DFT results

With DFT-PBE, we obtain for ScCuGe [P-62m] a density of 6.11 g/cm³, an energy relative to competing phases of -72 meV per atom, a cohesive energy per atom of 4.45 eV/atom and an electronic density of states at the Fermi level N(EF) of 0.17 per eV per atom. Calculations on H3N7O2Si7 [P1, triclinic] with DFT-PBEsol yield a density of 2.24 g/cm³. With DFT-r2SCAN, we obtain for Cd3Pd2Rh2Tb [Pn-3m, cubic] a density of 10.94 g/cm³, an energy relative to competing phases of 24 meV per atom and an electronic density of states at the Fermi level N(EF) of 0.40 per eV per atom. Calculations on BaAlC3 [P6/mmm] with r2SCAN+rVV10 yield a density of 3.89 g/cm³, an energy relative to competing phases of 9 meV per atom, a cohesive energy per atom of 6.02 eV/atom and an electronic density of states at the Fermi level N(EF) of 0.36 per eV per atom. With r2SCAN+rVV10, we obtain for B2SSe [R-3m, rhombohedral] a density of 3.67 g/cm³, an energy relative to competing phases of 39 meV per atom and a cohesive energy per atom of 4.90 eV/atom. Calculations on K2CdAu2(CN)6 [C2/m] with DFT-r2SCAN yield a density of 3.59 g/cm³, an energy relative to competing phases of 278 meV per atom and a cohesive energy per atom of 4.88 eV/atom. With r2SCAN+rVV10, we obtain for NpPtSn [F-43m] a density of 12.37 g/cm³, a cohesive energy per atom of 5.64 eV/atom and an electronic density of states at the Fermi level N(EF) of 1.272 per eV per atom. With r2SCAN+D4, we obtain for F10O4W3 [P1, triclinic] a density of 5.42 g/cm³ and an energy relative to competing phases of 68 meV per atom. Calculations on Cu2Ga6ThU [P4mm, tetragonal] with DFT-PBE yield a density of 9.10 g/cm³, an energy relative to competing phases of 33 meV per atom, a cohesive energy per atom of 3.85 eV/atom and an electronic density of states at the Fermi level N(EF) of 0.86 per eV per atom. Calculations on Co2FePd [Fm-3m, cubic] with DFT-r2SCAN yield a density of 9.33 g/cm³, an energy relative to competing phases of 170 meV per atom, a cohesive energy per atom of 4.51 eV/atom and an electronic density of states at the Fermi level N(EF) of 0.83 per eV per atom. With DFT-r2SCAN, we obtain for C15 Fe2Y a density of 6.68 g/cm³, an energy relative to competing phases of 56 meV per atom, a cohesive energy per atom of 4.44 eV/atom and an electronic density of states at the Fermi level N(EF) of 1.14 per eV per atom. Calculations on zinc-blende InAs [F-43m] with DFT-PBE yield a density of 5.32 g/cm³, an energy relative to competing phases of -203 meV per atom, a cohesive energy per atom of 2.88 eV/atom and an electronic density of states at the Fermi level N(EF) of 0.00 per eV per atom. As measured, InAs (F-43m) has a density of 5.667 g/cm³ (zincblende) and a cohesive energy of 3.1 eV per atom (298 K). Calculations on HgVO3 [P-1] with r2SCAN+rVV10 yield a density of 7.09 g/cm³, an energy relative to competing phases of -22 meV per atom and a cohesive energy per atom of 4.76 eV/atom. Calculations on B2KNbO6 [R-3, rhombohedral] with r2SCAN+rVV10 yield a density of 3.40 g/cm³ and a cohesive energy per atom of 6.45 eV/atom. With DFT-r2SCAN, we obtain for EuGa2Ru [Cmcm, orthorhombic] a density of 8.28 g/cm³, a cohesive energy per atom of 3.98 eV/atom and an electronic density of states at the Fermi level N(EF) of 0.723 per eV per atom. Calculations on B4Ca5N6Ni2 [P4mm, tetragonal] (nonmagnetic calculation) with DFT-PBE yield a density of 3.18 g/cm³, a cohesive energy per atom of 5.38 eV/atom and an electronic density of states at the Fermi level N(EF) of 0.06 per eV per atom. Calculations on NiWN2 [P63/mmc] (no spin) with DFT-r2SCAN yield a density of 12.04 g/cm³, a cohesive energy per atom of 5.77 eV/atom and an electronic density of states at the Fermi level N(EF) of 0.221 per eV per atom. With DFT-r2SCAN, we obtain for CuInPtZr [F-43m, cubic] a density of 11.19 g/cm³, an energy relative to competing phases of 34 meV per atom, a cohesive energy per atom of 5.08 eV/atom and an electronic density of states at the Fermi level N(EF) of 0.34 per eV per atom. With r2SCAN+U, we obtain for Co3Cs4FeO8 [Cm, monoclinic] a density of 4.77 g/cm³ and an energy relative to competing phases of 8 meV per atom. With DFT-PBE, we obtain for BeCoSiTb [Cmcm, orthorhombic] a density of 6.93 g/cm³, an energy relative to competing phases of 125 meV per atom and an electronic density of states at the Fermi level N(EF) of 0.45 per eV per atom. With DFT-r2SCAN, we obtain for CrLiSe2 [Fd-3m, cubic] a density of 4.89 g/cm³, an energy relative to competing phases of 22 meV per atom and a cohesive energy per atom of 3.63 eV/atom. Calculations on ScTaCo4Sn2 [P4/mmm] with DFT-r2SCAN yield a density of 9.91 g/cm³, an energy relative to competing phases of -34 meV per atom, a cohesive energy per atom of 4.99 eV/atom and an electronic density of states at the Fermi level N(EF) of 0.16 per eV per atom. Calculations on Mn3O6Tl [Cm, monoclinic] with r2SCAN+rVV10 yield a density of 5.49 g/cm³, an energy relative to competing phases of 49 meV per atom and a cohesive energy per atom of 4.86 eV/atom. Calculations on F6NbV [P-1, triclinic] with DFT-r2SCAN yield a density of 3.70 g/cm³, an energy relative to competing phases of 4 meV per atom and a cohesive energy per atom of 5.24 eV/atom.